{"formula": "L11 AuCu", "xc": "PBEsol+D3(BJ)", "DOS near EF (about ±0.2 eV) [states/eV per atom]": 0.311, "⟨vF⟩ [10⁵ m/s]": 11.01}
{"formula": "HfZrS₃Te", "sg": "Pm", "case": "atomically thin sheet, 1 ML", "xc": "rev-vdW-DF2", "DOS near EF (about ±0.2 eV) [states/eV per atom]": 0.195}
{"formula": "Pt₄Cu₅Ge", "sg": "P1̄", "case": "(001) surface plane, 11.5 Å slab", "xc": "HSE06 hybrid DFT", "remark": "doubtful: the average over energy may be far from the value at the Fermi level itself, and can even change the other way", "DOS near EF (about ±0.2 eV) [states/eV per atom]": 0.220}
{"formula": "Nb2VW", "sg": "Fm-3m", "case": "(110) surface, 4.5 Å film", "xc": "HSE12s+SOC", "DOS near EF (about ±0.2 eV) [states/eV per atom]": 1.248}
{"formula": "Y₅InTe₄", "sg": "I4/m", "case": "(001) surface plane, 9.1 Å slab", "xc": "mTASK", "DOS near EF (about ±0.2 eV) [states/eV per atom]": 0.304}
{"formula": "Ba₃Au", "case": "thin (112̄0)-oriented layer, thickness of about 14 Å, with substitution of the outermost Au by Pd", "xc": "HSE06 hybrid DFT", "DOS near EF (about ±0.2 eV) [states/eV per atom]": 1.056}
{"formula": "Fe4Ge", "case": "(110) film, about 9 Å thick, with Mo for the outermost Fe", "xc": "DFT (PBEsol)", "DOS near EF (about ±0.2 eV) [states/eV per atom]": 0.949, "spin polarization near the Fermi level [%]": -8.43, "largest on-site spin moment [μ_B]": 2.258}
{"formula": "Ti₂Te", "sg": "I4/mmm", "xc": "HISS", "DOS near EF (about ±0.2 eV) [states/eV per atom]": 0.494, "⟨vF⟩ [10⁵ m/s]": 5.487}
{"formula": "Ti₂Ge", "sg": "I4/mmm", "case": "(001) surface plane, 14.3 Å slab", "xc": "HSE06 hybrid DFT", "DOS near EF (about ±0.2 eV) [states/eV per atom]": 0.797}
{"formula": "SrPtAs", "sg": "P-6m2", "case": "(11-20) surface, 4.3 Å film", "xc": "r2SCAN+SOC", "remark": "doubtful", "DOS near EF (about ±0.2 eV) [states/eV per atom]": 0.682}
{"formula": "CrSi", "sg": "P4/nmm", "case": "(101) surface plane, 10.3 Å slab", "xc": "DFT (PBEsol)", "DOS near EF (about ±0.2 eV) [states/eV per atom]": 0.457}
{"formula": "Ti₂Nb₂CN₃", "sg": "P4/mmm", "case": "(110) surface plane, 6.5 Å slab", "xc": "SOGGA", "remark": "doubtful", "DOS near EF (about ±0.2 eV) [states/eV per atom]": 0.475}
{"formula": "Sc2RhGa3", "sg": "P63/mmc", "case": "(10-10) surface, 4.5 Å film", "xc": "HSE12s", "DOS near EF (about ±0.2 eV) [states/eV per atom]": 0.506}
{"formula": "Y₃Cu₂", "sg": "Cmmm", "case": "(110) surface plane, 8.5 Å slab", "xc": "mBEEF", "DOS near EF (about ±0.2 eV) [states/eV per atom]": 1.147}
{"formula": "Cu₃Al", "sg": "P3m1", "xc": "HISS", "DOS near EF (about ±0.2 eV) [states/eV per atom]": 0.226}
{"formula": "SnGe₃", "sg": "R3̄", "case": "(101̄0) surface plane, 9.0 Å slab", "xc": "BLYP", "remark": "doubtful", "DOS near EF (about ±0.2 eV) [states/eV per atom]": 0.317}
{"formula": "YScCu₂", "sg": "P4/mmm", "case": "(110) surface plane, 4.7 Å slab", "xc": "HISS", "remark": "doubtful", "DOS near EF (about ±0.2 eV) [states/eV per atom]": 0.714}
{"formula": "Mg₄PdBi", "sg": "C2/c", "case": "(001) surface plane, 7.9 Å slab", "xc": "DFT (PBEsol)", "DOS near EF (about ±0.2 eV) [states/eV per atom]": 0.412}
{"formula": "Rh₂Pt", "sg": "P3̄m1", "case": "(0001) surface plane, 13.2 Å slab", "xc": "HSE03+SOC", "DOS near EF (about ±0.2 eV) [states/eV per atom]": 1.177}
{"formula": "InNiF₆", "sg": "R3̄", "xc": "DFT (PBEsol)", "DOS near EF (about ±0.2 eV) [states/eV per atom]": 0.468, "spin polarization near the Fermi level [%]": 99.99, "largest on-site spin moment [μ_B]": 0.795}
{"formula": "Nb₄RhPt₃", "sg": "P4/mmm", "case": "(110) surface plane, 9.9 Å slab", "xc": "r2SCAN+SOC", "DOS near EF (about ±0.2 eV) [states/eV per atom]": 0.835}
{"formula": "HfTi2VO8", "sg": "Immm", "case": "(010) surface, 9.8 Å film", "xc": "r2SCAN meta-GGA", "DOS near EF (about ±0.2 eV) [states/eV per atom]": 0.146, "spin polarization near the Fermi level [%]": 99.92, "largest on-site spin moment [μ_B]": 1.549}
{"formula": "Y₂Ni₂Sn", "case": "thin (100)-oriented layer, thickness: approx. 7 Å, indexing: ordered cell", "xc": "BEEF-vdW", "DOS near EF (about ±0.2 eV) [states/eV per atom]": 0.734}
{"formula": "HfIrCoIn", "sg": "F4̄3m", "case": "(110) surface plane, 6.7 Å slab", "xc": "HSE06 hybrid DFT", "DOS near EF (about ±0.2 eV) [states/eV per atom]": 0.341, "spin polarization near the Fermi level [%]": -5.90, "largest on-site spin moment [μ_B]": 1.718}